Computed values

Task: estimate the LDA result for the (11-20) surface of SnGeSSe (space group R3m) (4.0 Å film).
Answer: electron affinity (EA) 3.94 eV

Task: estimate the LDA result for Bi on the Sn site (BiSn) (next to 6 Se) in trigonal S1 Se3 Sn2 (space group P3m1) (12.5% Bi doping) (remark: doubtful).
Answer: M_tot per cell 0.000 Bohr magnetons and highest spin moment of any atom 0.000 Bohr magnetons